Simulation summary

## ScNbFe4 (No. 216)
r²SCAN+rVV10 results
density of states within about 0.2 eV of the Fermi level: 0.649 states/eV per atom
spin polarisation near the Fermi level: 11.97 %
largest spin moment on one atom: 2.443 μB

## HfNbTa2C4 (No. 10)
optB86b-vdW results
density of states within about 0.2 eV of the Fermi level: 0.330 states/eV per atom

## W2B (I4/mcm), +1.5% biaxial strain in the (110) plane
r2SCAN results
density of states within about 0.2 eV of the Fermi level: 0.524 states/eV per atom
energy relative to the unstrained cell: 10.34 meV/atom
mean in-plane stress, positive in tension: 9.010 GPa

## TaNb3TiN5 (No. 156)
WC results
density of states within about 0.2 eV of the Fermi level: 0.305 states/eV per atom

## Si4GeSn3 (No. 3)
LDA results
density of states within about 0.2 eV of the Fermi level: 0.038 states/eV per atom

## Ta3W2Ru (P4/mmm)
LDA results
density of states within about 0.2 eV of the Fermi level: 0.582 states/eV per atom

## RhCoP (F-43m)
SCAN+rVV10 results
density of states within about 0.2 eV of the Fermi level: 0.370 states/eV per atom
mean Fermi velocity: 7.151 10⁵ m/s

## ScIrGa2 (No. 63), pressurized to 3 GPa
optB88-vdW results
density of states within about 0.2 eV of the Fermi level: 0.606 states/eV per atom

## CrMn2Pt (No. 123)
PBEsol results
remark: doubtful
density of states within about 0.2 eV of the Fermi level: 0.876 states/eV per atom
mean Fermi velocity: 3.480 10⁵ m/s
spin polarisation near the Fermi level: -39.57 %
shear modulus (Hill average): 136.7 GPa
Young's modulus (Hill average): 328.4 GPa
elastic constant C11: 284.6 GPa

## MnFe2ZnN (No. 123)
LDA results
density of states within about 0.2 eV of the Fermi level: 0.999 states/eV per atom
spin polarisation near the Fermi level: -15.86 %
largest spin moment on one atom: 2.341 μB

## BaMg2Cu2 (I4/mmm), -0.75% uniaxial strain along [001]
r2SCAN results
density of states within about 0.2 eV of the Fermi level: 0.547 states/eV per atom

## Rh2ZnGe (No. 225)
r2SCAN results
density of states within about 0.2 eV of the Fermi level: 0.469 states/eV per atom
mean Fermi velocity: 4.244 10⁵ m/s
Drude plasma energy (mean over directions): 5.142 eV
resistivity times mean free path, ρλ (mean over directions): 13.85 10⁻¹⁶ Ω m²